DFT results

Formula	Space group	Case	Functional	Remark	Result
reconstructed hydroxylated tetragonal SrTiO3(001) with SrO termination, μ2-OH bridging two Sr plus lattice OH, after substitution of 0.8 OH/nm² by F	-	cell area 1.21 nm²	r2SCAN+rVV10	-	N_broken (back bonds, per cell) 0
Rh(CH2CHCH2)(CO)2 adsorbed on the Rh (100) facet	-	-	rev-vdW-DF2	-	length of the longest C-O bond within the adsorbed species 1.20 Å
HI* → H* + I* on IrAl(110) (Al/Ir-terminated) with 4.9 I/nm² preadsorbed	-	A = 1.02 nm²	r2SCAN+rVV10//rev-vdW-DF2	the same calculation in rev-vdW-DF2 missed its lab check on clean surfaces' barriers; the clean surface's value is doubtful	ΔETS relative to the clean surface (gas-phase reference for both) 0.31 eV
zinc-blende SiGe	F-43m	Ir on Si's site, an ordered alloy, charge 0, spin 1/2, about C3v symmetry, nucleus: Si with 4 Ge at 2.39 to 2.40 Å, 4.03 Å from the atom with the most spin, mean of 3 alike	PBEsol on HSE06 geometries	-	Voronoi atomic spin population ρ 0.033 electrons
amorphous InGaZnO_x (In/Ga/Zn molar ratio 3/1/1)	-	O atom (bonded to 2 In and 1 Zn; 2.83 Å from the defect) at interstitial H (charge +1; as a hydroxyl; nearest metals In at 2.5 Å, Ga at 2.6 Å, Zn at 2.6 Å, In at 2.6 Å and In at 2.7 Å)	LAK on r2SCAN geometries	such values missed their lab check; a learned potential made the glass	¹⁷O quadrupole coupling constant (C_Q) 3.78 MHz
the aqueous cleavage of the In-O bond of InCl2(H2O)-OIn(OH)2(H2O) (a cluster model of In2O3) by H2O2 (keeping its O-O bond)	-	3 further explicit waters, etchant at 1 mol/L, a path on which the metal first binds the new group	PBE0-D3(BJ)/SMD//B3LYP-D4	this method missed its lab check; includes the metal's uptake of water; the metal may hold too few waters; forms with a further bridge, which can be much lower, were left out	Gibbs free energy of the reactant complex relative to the separated reactants at 25 °C -30.9 kJ/mol; ΔG‡(TS1) vs. separated reactants (In–O formation, 25 °C) -13.1 kJ/mol; G_rel of the 1st intermediate (intact bond, new metal-bound group other than H2O, T = 25 °C, referenced to separated reactants) -27.9 kJ/mol; ΔG(separated reactants → Int2) at 25 °C, with the bond still intact and a new ligand other than water on the metal -24.1 kJ/mol; Gibbs free energy of TS3 (In-O bond cleavage) relative to the separated reactants at 25 °C 3.4 kJ/mol; ΔG of the product complex vs. separated reactants (25 °C) -13.0 kJ/mol
monoclinic ZrO2	-	complex formed by substitutional carbon on the oxygen site and substitutional strontium on the zirconium site, global-minimum configuration found for each charge state	HSE06	the supercell may bias an open shell's anisotropy; not checked against measurements	∂E^f/∂ε_biax, (001) plane, tensile ε > 0, q = -1, EF = VBM -401 meV/%; dE_f/dε (uniaxial stress ∥ [100], tensile ε > 0, q = -1, EF = E_VBM) -185 meV/%
amorphous In-Ga-Zn oxide (In:Ga:Zn = 1:4:1)	-	Ga atom (bonded to 4 O; 3.33 Å from the defect) at an O vacancy holding one H (charge +1; as H on metal; the missing O was bonded to 3 Ga and 1 Zn; nearest metals Ga at 1.8 Å, Ga at 2.0 Å, Ga at 2.4 Å, Zn at 2.6 Å and Ga at 3.6 Å)	r2SCAN	such values missed their lab check; a learned potential made the glass	NQCC C_Q for Ga-71 11.3 MHz; EFG tensor asymmetry 0.64